DFT results

Within DFT (PBEsol), a neutral Rb interstitial in Rb2LiVO4 (Cmc21) (32-atom cell) is found to have a total spin moment ms of the cell of 1 μB and a largest local magnetic moment (spin contribution) of 0.243 μB.

The (11-20) surface of CoCuAl3 (R3m) (5.5 Å film) was studied in r2SCAN meta-GGA, where its DOS near EF (about ±0.2 eV) equals 0.408 states/eV per atom, its spin polarisation near the Fermi level equals -14.39 % and its largest local magnetic moment (spin contribution) equals 1.900 μB.

the (110) Cs2RbAsF6 surface (Fm-3m) (d_slab = 13.3 Å) was studied in HSE06 hybrid DFT, where its average distance from each atom to its closest neighbor equals 2.317 Å, its slab thickness between the outermost nuclei equals 12.95 Å and its shortest interatomic distance equals 1.787 Å.

The (100) surface of Y3Pd2 (P4/mbm) (15.4 Å film) was studied in HSE06 hybrid DFT, where its DOS near EF (about ±0.2 eV) equals 0.786 states/eV per atom.

Within r2SCAN meta-GGA, the (010) Se surface (Cmcm) (d_slab = 7.8 Å) (remark: doubtful) is found to have a DOS near EF (about ±0.2 eV) of 0.489 states/eV per atom.

Within HSE06 hybrid DFT, a slab model of the (10-10) surface of ScInTe2 (slab thickness of about 11 Å, indexed in the ordered cell, In atoms nearest the surface replaced with Au) (remark: doubtful: the cells may differ in a second way, such as a distortion that only some of them made, so their differences needn't come from the stated change) is found to have a work function Φ of 4.8 eV.

Within DFT (PBEsol), the (11-20) SrPdSb surface (P63/mmc) (d_slab = 4.5 Å) is found to have a DOS near EF (about ±0.4 eV) of 0.757 states/eV per atom.

A neutral Zn interstitial in Rb2Zn3O4 (C2/c) (36-atom cell, from the pure elements) was studied in HSE06 hybrid DFT (remark: doubtful: it includes the strain energy of another functional's geometry), where its energy of formation equals 3.4 eV.